{"compound": "polar orthorhombic (Pca21) HfO2 with La on 6.25% of the cation sites and compensating vacancies on 1.56% of the O sites", "system": "(111) film at +1% biaxial strain, one quasi-random Hf30La2O63 cell", "method": "r²SCAN+rVV10", "mean net Bader charge of La [e]": 2.14, "mean net Bader charge of Hf [e]": 2.73, "mean net Bader charge of O [e]": -1.37}